Task: estimate the r²SCAN result for the (0001) surface of In6TeO12 (R-3) (terminated by 3 O, with 3 O and 3 In beneath).
Answer: surface energy 0.8 J/m2